[r2SCAN+U] magnesium ferrite [Cmcm]: net magnetic moment μ = 0.0 Bohr magnetons per atom [observed: MgFe2O4 (spinel, Fd-3m): saturation moment per atom = 0.157 μB]
[r²SCAN] Cs10Cu5O8 (cesium copper oxide) [I4/m] (remark: the magnetic order is undecided): net magnetic moment μ = 0.0 Bohr magnetons per atom
[PBE] Al(CN2)(NH2) [I212121]: net magnetic moment μ = 0.0 Bohr magnetons per atom
[r2SCAN+rVV10] BaAg2CdSb2 (barium silver cadmium antimonide) [P21/m]: net magnetic moment μ = 0.0 Bohr magnetons per atom
[r2SCAN+U] Li3Mn4O8 (lithium manganese oxide) [P2]: net magnetic moment μ = 1.0 Bohr magnetons per atom
[r²SCAN] La3Mn4Sn4 [Immm]: net magnetic moment μ = 0.0 Bohr magnetons per atom
[PBEsol] intermetallic Co2ZrIn [Fm-3m]: net magnetic moment μ = 0.3 Bohr magnetons per atom
[r2SCAN+U] chromium vanadate [C2]: net magnetic moment μ = 0.0 Bohr magnetons per atom
[r²SCAN] LaCoNiP2 (lanthanum cobalt nickel phosphide) [I-4m2]: net magnetic moment μ = 0.3 Bohr magnetons per atom
[r²SCAN] intermetallic Ti2Be3Ga [R-3m]: net magnetic moment μ = 0.0 Bohr magnetons per atom
[r2SCAN+U] NaCo3O6 (sodium cobalt oxide) [Cm]: net magnetic moment μ = 0.0 Bohr magnetons per atom
[r2SCAN+rVV10] FeNbS3 (iron niobium sulfide) [P21/m]: net magnetic moment μ = 0.0 Bohr magnetons per atom
[PBE] Fe2MoO6 [I4122]: net magnetic moment μ = 0.0 Bohr magnetons per atom
[r²SCAN] Co6P3ScSi [P-6m2]: net magnetic moment μ = 0.0 Bohr magnetons per atom
[r2SCAN+rVV10] BrLi7N2 [R3m]: net magnetic moment μ = 0.0 Bohr magnetons per atom
[HSEsol] Na2MgZnP2 (sodium magnesium zinc phosphide) [P-4m2]: net magnetic moment μ = 0.0 Bohr magnetons per atom
[r²SCAN] RuPI [P213]: net magnetic moment μ = 0.0 Bohr magnetons per atom
[rev-vdW-DF2] Bi2SnSe4 [R-3m]: net magnetic moment μ = 0.0 Bohr magnetons per atom
[PBE] LiSmSe2 [I41/amd] (remark: 4f moments left out): net magnetic moment μ = 0.0 Bohr magnetons per atom
[r2SCAN+rVV10] RbTl2ScF6 (rubidium thallium scandium fluoride) [Fm-3m]: net magnetic moment μ = 0.0 Bohr magnetons per atom
[r²SCAN] Y3Au2 [R-3]: net magnetic moment μ = 0.0 Bohr magnetons per atom
[r²SCAN] TaPtSi (tantalum platinum silicide) [P-62m]: net magnetic moment μ = 0.0 Bohr magnetons per atom
[r²SCAN] Sr2MnSnO6 (strontium manganese tin oxide) [I4/m]: net magnetic moment μ = 0.0 Bohr magnetons per atom
[r²SCAN] intermetallic LuMgPt2 [Fm-3m]: net magnetic moment μ = 0.0 Bohr magnetons per atom
[r²SCAN] LuMnFeO4 (lutetium manganese iron oxide) [Imma]: net magnetic moment μ = 0.0 Bohr magnetons per atom
[PBE] LuNi2Ge2 (lutetium nickel germanide) [I4/mmm]: net magnetic moment μ = 0.0 Bohr magnetons per atom
[PBE] Ca7Tl3N2 [Cmmm]: net magnetic moment μ = 0.0 Bohr magnetons per atom
[r²SCAN] intermetallic Ca3Sn5 [P-62m]: net magnetic moment μ = 0.0 Bohr magnetons per atom
[r2SCAN+rVV10] intermetallic Eu4Bi3 [I-43d] (remark: the magnetic order is undecided): net magnetic moment μ = 3.9 Bohr magnetons per atom
[PBE] AlCrO2 (aluminum chromium oxide) [P2/c]: net magnetic moment μ = 0.0 Bohr magnetons per atom
[r2SCAN+rVV10] Cs3Au3P2 (cesium gold phosphide) [Cmcm]: net magnetic moment μ = 0.0 Bohr magnetons per atom
[PBE] CsPbF3 [R3c]: net magnetic moment μ = 0.0 Bohr magnetons per atom